First-principles data

Task: estimate the HISS result for Li_Ga–Zn_Ga in wurtzite gallium nitride (P63mc) (μ_tot(q = -2) = 1 μB, μ_tot(q = -3) = 0 μB) (remark: the pair isn't bound at some charges; such values missed their lab check).
Answer: lattice relaxation energy in charge state -2, starting from the relaxed structure of charge state -3 0.78 eV, Huang-Rhys parameter for charge state -2, from the relaxed geometry of charge state -3 18, energy of the effective phonon mode at charge -2, 1D configuration coordinate for the -2/-3 transition 38 meV, lattice relaxation energy in charge state -3, starting from the relaxed structure of charge state -2 0.85 eV, Huang-Rhys parameter for charge state -3, from the relaxed geometry of charge state -2 18 and energy of the effective phonon mode at charge -3, 1D configuration coordinate for the -2/-3 transition 44 meV

Q: What does HSE06 give for B on C's site next to a vacancy of Si in 4H-SiC (P63mc) (on the hexagonal site of C and the quasi-cubic site of Si, net spin 1 μB at charge -2 and 0 μB at charge -3) (remark: the same atoms are lower as another defect; such values missed their lab check)?
A: The lattice relaxation energy in charge state -2, starting from the relaxed structure of charge state -3 is 0.31 eV, the Huang-Rhys parameter for charge state -2, from the relaxed geometry of charge state -3 is 4.2, the energy of the effective phonon mode at charge -2, 1D configuration coordinate for the -2/-3 transition is 62 meV, the lattice relaxation energy in charge state -3, starting from the relaxed structure of charge state -2 is 0.34 eV, the Huang-Rhys parameter for charge state -3, from the relaxed geometry of charge state -2 is 4.5 and the energy of the effective phonon mode at charge -3, 1D configuration coordinate for the -2/-3 transition is 67 meV.